Calculated properties

According to DFT (PBE), a free-standing 2D crystal of NiSb<sub>2</sub>Te<sub>4</sub> (+1% biaxial strain in its plane) has a vacuum work function of 4.29 eV.
According to DFT (PBE), TiCo<sub>2</sub>Al<sub>3</sub> (P-3m1) has an average volume per atom of 13.8 Å3/atom.